| Formula | Space group | Theory | Remark | Heat of formation [eV/atom] | experiment |
|---|---|---|---|---|---|
| monoclinic Zn2Cd2SeTe3 | C2 | PBEsol | - | -0.44 | - |
| hexagonal Cu5In | P-6m2 | HSE06 | - | 0.17 | - |
| monoclinic ZnV2O6 | C2 | PBEsol | - | -2.17 | - |
| Cs2TaOBrCl4 | I4mm | WC | - | -2.18 | - |
| trigonal HfZr2MoN4 | P3m1 | HSE06 | - | -1.28 | - |
| KNa2BiBr6 | R3 | MACE-MPA-0 (machine-learned potential) | - | -1.45 | - |
| tetragonal SrMnRhP2 | I-4m2 | PET-OMat-S (machine-learned potential) | - | -0.91 | - |
| Cs2NaInBr6 | Fm-3m | PET-OMat-S (machine-learned potential) | - | -1.54 | - |
| gamma-Ge3N4 | Fd-3m | r2SCAN+SOC | - | -0.06 | Ge3N4 (phase not stated): formation enthalpy -68.2 kJ/mol (298 K) |
| CuCo2Al3 | P4/mmm | r2SCAN | - | -0.44 | - |
| orthorhombic HfCoZn | Cmcm | PBEsol | - | -0.40 | - |
| orthorhombic CdHg3S3Te | Pmn21 | PET-OMat-S+D3(BJ) (machine-learned potential) | - | -0.26 | - |
| rhombohedral Sn3GeSi | R3m | HSE06 | - | 0.09 | - |
| TiIr | Cmmm | HSE06 | doubtful: it includes the strain energy of another functional's geometry | -1.06 | - |
| orthorhombic SnSeS | I212121 | r2SCAN | - | -0.41 | - |
| tetragonal Y6Pd2LiZn3 | I4mm | PBEsol | - | -0.47 | - |